Calculated properties

[HSE06 on r²SCAN geometries] amorphous Ga-Zn mixed oxide with a molar Ga-to-Zn ratio of 1:5, Zn atom (bonded to 3 O; to 4 O without the defect; 2.26 Å from the defect) at an O vacancy (charge +2; the missing O was bonded to 4 Zn; nearest metals Zn at 2.3 Å, Zn at 2.7 Å, Zn at 2.8 Å, Zn at 3.4 Å and Zn at 3.7 Å) (remark: such values missed their lab check; a learned potential made the glass): ⁶⁷Zn NQCC (C_Q) = 56.6 MHz
[HSE06 on r²SCAN geometries] amorphous mixed oxide of indium, gallium and zinc in the atomic proportions 5:1:6, Zn atom (bonded to 4 O; 3.62 Å from the defect) at interstitial H (charge +1; as a hydroxyl; nearest metals Zn at 2.5 Å, Zn at 2.6 Å, In at 2.6 Å, In at 2.6 Å and In at 2.8 Å) (remark: such values missed their lab check; a learned potential made the glass): ⁶⁷Zn NQCC (C_Q) = 19.9 MHz
[LAK on r²SCAN geometries] amorphous InGaZnO4 cooled from the melt at 270 K/ps, Zn atom (bonded to 4 O; 4.00 Å from the defect) at an O vacancy holding one H (charge -1; as H on metal; the missing O was bonded to 1 In, 1 Ga and 2 Zn; nearest metals Ga at 1.9 Å, Zn at 2.4 Å, Zn at 2.5 Å, In at 2.9 Å and Ga at 3.4 Å) (remark: such values missed their lab check; a learned potential made the glass; it may ionize in a larger cell; metals trap two of the electrons, and in HSE06 such forms are almost never as stable as charge +1): ⁶⁷Zn NQCC (C_Q) = -27.8 MHz
[LAK on r²SCAN geometries] amorphous In-Zn mixed oxide with a molar In-to-Zn ratio of 1:1, Zn atom (bonded to 4 O; 2.81 Å from the defect) at an O vacancy holding one H (charge +1; as H on metal; the missing O was bonded to 3 In and 1 Zn; nearest metals In at 2.0 Å, In at 2.3 Å, In at 2.5 Å, Zn at 2.6 Å and Zn at 2.6 Å) (remark: such values missed their lab check; a learned potential made the glass): ⁶⁷Zn NQCC (C_Q) = -20.7 MHz
[DFT-r2SCAN] amorphous In-Zn mixed oxide with a molar In-to-Zn ratio of 1:3, Zn atom (bonded to 4 O; 3.16 Å from the defect) at an O vacancy (charge +2; the missing O was bonded to 2 In and 2 Zn; nearest metals In at 2.1 Å, Zn at 2.6 Å, Zn at 2.6 Å, In at 2.7 Å and Zn at 3.2 Å) (remark: such values missed their lab check; a learned potential made the glass; includes a lasting rearrangement of the glass; the sign means little, as η is near 1): ⁶⁷Zn NQCC (C_Q) = 15.3 MHz, ηQ = 0.94
[HSE06 on r²SCAN geometries] amorphous mixed oxide of indium, gallium and zinc in the atomic proportions 2:1:1, Zn atom (bonded to 4 O; 2.45 Å from the defect) at interstitial H (charge -1; as H on metal; nearest metals In at 1.7 Å, In at 2.1 Å, Zn at 2.5 Å, In at 3.2 Å and In at 3.4 Å) (remark: such values missed their lab check; a learned potential made the glass; usually not the lowest form at this charge; includes a lasting rearrangement of the glass): ⁶⁷Zn NQCC (C_Q) = -16.3 MHz
[DFT-r2SCAN] amorphous mixed oxide of indium, gallium and zinc in the atomic proportions 4:2:3, Zn atom (bonded to 4 O at 1.94 to 2.14 Å), pristine, quenched model 4 (remark: such values missed their lab check; a learned potential made the glass): ⁶⁷Zn NQCC (C_Q) = 24.5 MHz, ηQ = 0.84
[LAK on r²SCAN geometries] amorphous mixed oxide of indium, gallium and zinc in the atomic proportions 3:1:2, Zn atom (bonded to 4 O; 1.97 Å from the defect) at an O vacancy (charge +2; the missing O was bonded to 1 In, 1 Ga and 2 Zn; nearest metals Zn at 2.0 Å, Zn at 2.3 Å, In at 2.6 Å, Ga at 2.6 Å and In at 3.3 Å) (remark: such values missed their lab check; a learned potential made the glass): ⁶⁷Zn NQCC (C_Q) = 15.2 MHz
[HSE06 on r²SCAN geometries] amorphous mixed oxide of indium, gallium and zinc in the atomic proportions 1:3:2, Zn atom (bonded to 5 O; to 4 O without the defect; 2.84 Å from the defect) at interstitial H (charge -1; as H on metal; nearest metals Zn at 1.6 Å, Ga at 1.8 Å, Zn at 2.8 Å, Zn at 2.9 Å and Ga at 2.9 Å) (remark: such values missed their lab check; a learned potential made the glass; usually not the lowest form at this charge): ⁶⁷Zn NQCC (C_Q) = -25.9 MHz
[DFT-r2SCAN] amorphous mixed oxide of indium, gallium and zinc in the atomic proportions 1:1:2, Zn atom (bonded to 4 O at 1.95 to 2.03 Å), pristine, quenched model 5 (remark: such values missed their lab check; a learned potential made the glass; the sign means little, as η is near 1): ⁶⁷Zn NQCC (C_Q) = 8.3 MHz, ηQ = 0.90
[LAK on r²SCAN geometries] amorphous In-Zn mixed oxide with a molar In-to-Zn ratio of 1:5, Zn atom (bonded to 4 O at 1.92 to 2.04 Å), pristine, quenched model 1 (remark: such values missed their lab check; a learned potential made the glass): ⁶⁷Zn NQCC (C_Q) = -21.3 MHz
[LAK on r²SCAN geometries] amorphous mixed oxide of indium, gallium and zinc in the atomic proportions 1:1:4, Zn atom (neighbours O at 2.02, 2.04, 2.08, 2.13, 2.35 and 2.36 Å; nearest metal Zn at 2.71 Å; 2.47 Å from the defect) at interstitial H (charge +1; as a hydroxyl; nearest metals Zn at 2.4 Å, Zn at 2.4 Å, Zn at 2.5 Å, Zn at 2.7 Å and Zn at 2.8 Å) (remark: such values missed their lab check; a learned potential made the glass): ⁶⁷Zn NQCC (C_Q) = -17.3 MHz, ηQ = 0.24